First-principles data

PBEsol gives an atomic O adsorbate on the (111)-oriented surface of Al (Fm-3m, no. 225) (unreconstructed (332) vicinal face with 13.1 Å terraces, close-packed B ledges (triangular microfacets) decorated with one oxygen atom per 8.5 Å, each attached to 2 Al at the ledge's edge and 1 at its foot) a height relative to the unrelaxed step edge of -0.16 Å, a lateral distance from the unrelaxed step edge (positive towards the lower terrace) of 0.74 Å and a minimum O-Al distance of 1.83 Å.
PBEsol predicts that an atomic C adsorbate on the (100)-oriented surface of TiN (Fm-3m, no. 225) (unreconstructed, with the step along [010], on the vicinal (501) surface with terraces 10.5 Å wide, one C per 8.4 Å of step, with C at the step, bonded to 1 N of the step's edge and 1 Ti of the terrace) has a height relative to the unrelaxed step edge of 1.20 Å, a lateral distance from the unrelaxed step edge (positive towards the lower terrace) of -0.34 Å and a minimum C-N distance of 1.29 Å.